clean GaAs(110), surface As atom (bonded to 3 Ga and As; 0.2 Å below the adsorbate-free surface's top heavy atom) beside reacted SF6 (split into F3S (with no bond to the surface) and 3 × F (on Ga)), coverage 0.74 per nm²; PBEsol ΔSCF on r²SCAN+rVV10 geometries (remark: its lab check passed, but had no case like this; other products may be lower); XPS chemical shift of As 3d5/2 from the substrate component 0.25 eV